Computed values

At the DFT-r2SCAN level, Zr-doped Σ7 (321)[-111] symmetric tilt grain boundary in bcc Mo (1 solute atom per 0.93 nm²) (remark: not checked against measurements) shows a free surface segregation energy E<sub>seg</sub> (bulk Mo substitutional reference, as-cleaved solute site, exothermic negative) of -0.94 eV.